First-principles data

[B3LYP-D4/C-PCM] second transition state in the aqueous cleavage of the Sn-N bond of Sn(OH)3-NHSn(OH)3 (a cluster model of the oxidised surface of a nitride of Sn) by H2O2 (keeping its O-O bond), 3 further explicit waters, etchant at 1 mol/L, a path on which the metal first binds the new group; at this point: Sn-N breaks and H transfer: Sn–N distance to the leaving group = 3.083 angstrom, magnitude of the imaginary vibrational frequency = 71 cm^-1